Simulation summary

Task: estimate the DFT (r2SCAN) result for an ultrathin sheet of TaMoO4 (in-plane εxx = εyy = +1.5%).
Answer: E_vac − EF 7.43 eV

Task: estimate the DFT (PBE) result for an ultrathin sheet of NbWMoS6.
Answer: E_vac − EF 5.82 eV

Q: What does DFT (PBEsol) give for a sheet of MnTe (on the lattice of CuTe) (remark: doubtful)?
A: The E_vac − EF is 4.24 eV.

Q: What does vdW-DF-cx give for an ultrathin sheet of WZrS4?
A: The E_vac − EF is 6.06 eV.

Task: estimate the HSEsol result for an ultrathin sheet of GeGa2Te4 (remark: doubtful: this k-mesh is coarse for a metal).
Answer: E_vac − EF 5.03 eV

Q: What does RPBE+SOC give for a sheet of TaSnTe4 (+3% biaxial strain in its plane)?
A: The E_vac − EF is 4.91 eV.

Q: What does WC give for an ultrathin sheet of ReWSe4?
A: The E_vac − EF is 4.77 eV.

Task: estimate the DFT (PBEsol) result for an ultrathin sheet of TaMoS4.
Answer: E_vac − EF 5.99 eV

Q: What does PW91 give for an ultrathin sheet of ZrSnSe4 (in-plane εxx = εyy = -1.2%)?
A: The E_vac − EF is 5.76 eV.

Task: estimate the DFT (LDA) result for an ultrathin sheet of Hf3TiSe8 (remark: doubtful).
Answer: E_vac − EF 5.48 eV

Q: What does DFT (PBEsol) give for an ultrathin sheet of In2Sb2SeTe5 (remark: doubtful)?
A: The E_vac − EF is 5.04 eV.

Task: estimate the DFT (PBE) result for a sheet of CdO.
Answer: E_vac − EF 4.29 eV

Q: What does DFT (PBE) give for a sheet of MoReS4 (+1% uniaxial strain in its plane, at right angles to a shortest lattice vector, other dimensions held)?
A: The E_vac − EF is 4.48 eV.

Task: estimate the DFT (r2SCAN) result for an ultrathin sheet of VTe2.
Answer: E_vac − EF 5.00 eV

Q: What does DFT (PBE) give for an ultrathin sheet of VSSe (remark: doubtful)?
A: The E_vac − EF is 5.36 eV.

Task: estimate the DFT (PBE) result for a sheet of GaAs (remark: doubtful).
Answer: E_vac − EF 5.24 eV